Computed values

According to DFT (PBEsol), Nb₃Ir₂ [P4/mmm] has an enthalpy of formation of -0.39 eV per atom.
According to r2SCAN+rVV10, PdRu6 [R-3m] has an enthalpy of formation of 0.13 eV per atom.
According to DFT (r2SCAN), Zr₃CrAl₂C₂ [P3m1] has an enthalpy of formation of -0.55 eV per atom.
At the MS-B86bl level, Cs₂VCl₅Br [I4mm] (remark: doubtful: it includes the strain energy of another functional's geometry) shows an enthalpy of formation of -1.50 eV per atom.
According to DFT (PBEsol), Na₂LaYTe₄ [P2/m] has an enthalpy of formation of -1.33 eV per atom.
According to DFT (r2SCAN), ordered In₀.₅Ga₀.₅P₀.₂₅Sb₀.₇₅ [P3m1] has an enthalpy of formation of -0.16 eV per atom.
At the SOGGA level, La₂YNi₉ [R3̄m] (remark: doubtful: it includes the strain energy of another functional's geometry) shows an enthalpy of formation of -0.33 eV per atom.
According to DFT (LDA), Hf3Co3GeSi2 [P-6] (remark: doubtful: it includes the strain energy of another functional's geometry) has an enthalpy of formation of -0.83 eV per atom.
At the DFT (PBEsol) level, Ti2CrIr2CuGa2 [P-4m2] shows an enthalpy of formation of -0.55 eV per atom.
According to RPA@r2SCAN, TiCuB [P-3m1] has an enthalpy of formation of -0.43 eV per atom.
At the DFT (r2SCAN) level, AgPbTeF [P4/nmm] shows an enthalpy of formation of -1.11 eV per atom.
At the r2SCAN+SOC level, Ca₂ZnSb₂ [C2/m] shows an enthalpy of formation of -0.84 eV per atom.
At the hybrid DFT (HSE06) level, FePt₃Mg₂ [P4/mmm] shows an enthalpy of formation of -0.78 eV per atom.
According to vdW-DF3-opt1, Ca₂Au₂STeF₂ [P4mm] has an enthalpy of formation of -1.93 eV per atom.
According to r2SCAN+D3(BJ)-ATM, C₁₈H₈N₄Se₂ [C2/m] has an enthalpy of formation of 0.12 eV per atom.
According to r2SCAN+D3(BJ), C₁₈H₁₆N₂S₄ [P1̄] has an enthalpy of formation of -0.01 eV per atom.
At the PET-OMat-S (machine-learned potential) level, Sc₂SbBi [R3̄m] shows an enthalpy of formation of -0.79 eV per atom.
At the r2SCAN+D3(BJ) level, LuHBrI [P3m1] shows an enthalpy of formation of -1.64 eV per atom.
At the DFT (LDA) level, Pb₃Zn₂S₅ [R3m] (remark: doubtful: it includes the strain energy of another functional's geometry) shows an enthalpy of formation of -0.63 eV per atom.
At the MS1 level, PtNi₃O₆ [R3] (remark: not the ground state; doubtful: it includes the strain energy of another functional's geometry) shows an enthalpy of formation of -0.94 eV per atom.
At the hybrid DFT (HSE06) level, SrAuS₂ [R3̄m] (remark: doubtful: the cell's symmetry or starting geometry may have kept it from a lower structure) shows an enthalpy of formation of -0.84 eV per atom.
At the WC level, W2AlC [P63/mmc] (remark: doubtful: it includes the strain energy of another functional's geometry) shows an enthalpy of formation of -0.03 eV per atom.
At the DFT (PBEsol) level, HfMnCoPt [Pmmm] shows an enthalpy of formation of -0.51 eV per atom.
According to PET-OMat-S (machine-learned potential), TiPtNi₂Si₄ [Pm] has an enthalpy of formation of -0.48 eV per atom.